We ran MACE-MPA-0 (machine-learned potential) on ZrHf3O8 [Cmmm] and found that its volume is 13 Å³/atom.